With DFT (PBEsol), we obtain for Zn3MgTe4 [P63mc] (remark: doubtful: it includes the strain energy of another functional's geometry) a formation energy referenced to the P63mc phases of MgTe and ZnTe of 12.57 meV/atom.